Computed values

formula, space group, case, functional, formation energy [eV]
Ti2MoCo9, R3m, "neutral Co vacancy (site 2 of 3), 36-atom cell, from the pure elements", DFT (PBEsol), 2.18